BaSr2RuSb2O6 (P3m1), (0001)-plane biaxial strain: +2% / PET-MAD-S 1.6 (machine-learned potential) / volume 17 Å³/atom
CoPdNi (Imm2), (001)-plane biaxial strain: +1.6% / EAM (force field) / volume 13 Å³/atom
W2Mo2SeTe7 (P3m1), -1% [1-100] uniaxial strain / r2SCAN+rVV10 / mean transverse strain 0.212 %
BaYSe2F (P4/mmm) / DFT (LDA) / elastic constant C13 18.32 GPa / elastic constant C33 176.6 GPa / elastic constant C44 20.15 GPa / Poisson's ratio (Hill average) 0.273 / longitudinal speed of sound in a polycrystal 4.644 km/s / transverse speed of sound in a polycrystal 2.597 km/s
NbP2 (C2/m), (001)-plane biaxial strain: +3% / HSE03 / calculated band gap 0.0 eV
Cr2PdTe6 (P-31m), under 8 GPa pressure / hybrid DFT (HSE06) / magnetic moment 0.6 μB/atom
BaSrBi4O12 (C2/m), (001)-plane biaxial strain: +0.8% / mBJ / electron effective mass 0.65 m_e
ordered Cd0.75Hg0.25S (Pmm2) / hybrid DFT (HSE06) / volume 26 Å³/atom